Simulation summary

PBEsol ΔSCF on r2SCAN geometries predicts that a H interstitial adjacent to As substituting for Te in CdTe (charge 0, atom: Te with 4 Cd at 2.78 to 2.86 Å, 3.8 Å from the defect) (remark: such values missed their lab check, which had only other elements) has a Te 3d core-electron binding energy shift (ΔCEBE) relative to the pristine lattice of 0.12 eV. r2SCAN ΔSCF predicts that a substitutional Te dopant adjacent to a substitutional Te dopant in Si (charge 0, atom: Te with 6 Si at 2.58 to 3.30 Å and 1 Te at 3.32 Å, part of the defect) (remark: such values missed their lab check, which had only other elements; one k-point can split like atoms by about 0.3 eV; less sure, as charge may have moved towards the hole) has a ΔE_B(Te 3d) relative to Te_Si (q = +2) of -2.22 eV and a core-hole screening contribution to the Te 3d binding-energy shift with respect to substitutional Te_Si with charge +2 of -0.25 eV.